Computed values

## As4SeS (space group P-3m1)
DFT (LDA) results
remark: doubtful: it includes the strain energy of another functional's geometry
enthalpy of formation: -0.04 eV per atom

## barium aluminum ruthenium oxide (BaAl$_{2}$RuO$_{6}$) (space group No. 155)
DFT-PBEsol results
enthalpy of formation: -1.99 eV per atom

## lead mercury telluride (Pb$_{3}$Hg$_{2}$Te$_{5}$) (space group No. 12)
vdW-DF-cx results
enthalpy of formation: -0.27 eV per atom

## Os$_{2}$N$_{3}$F$_{3}$ (space group No. 5)
r2SCAN+rVV10 results
remark: doubtful: it includes the strain energy of another functional's geometry
enthalpy of formation: -0.57 eV per atom

## scandium zinc indium oxide (ScZnInO$_{4}$) (space group No. 160)
DFT (LDA) results
enthalpy of formation: -2.45 eV per atom

## CuCrSeTe (space group No. 156)
DFT-PBEsol results
enthalpy of formation: -0.13 eV per atom

## Si5C3Ge2 (space group R3m)
PET-OMat-S (machine-learned potential) results
enthalpy of formation: 0.15 eV per atom

## Cd$_{6}$SSe$_{5}$ (space group No. 146)
SevenNet-l3i5 (machine-learned potential) results
enthalpy of formation: -0.63 eV per atom

## ordered Mg$_{0.5}$Zn$_{0.5}$Te (space group No. 156)
DFT-PBEsol results
enthalpy of formation: -0.59 eV per atom

## WAsBr (space group P-6m2)
PBE+D3(BJ) results
enthalpy of formation: 0.17 eV per atom

## cesium lanthanum tin oxide (CsLaSn$_{2}$O$_{6}$) (space group No. 121)
DFT-PBE results
enthalpy of formation: -1.77 eV per atom

## Pb2ZrRuO6 (space group I4mm)
SevenNet-l3i5 (machine-learned potential) results
enthalpy of formation: -1.68 eV per atom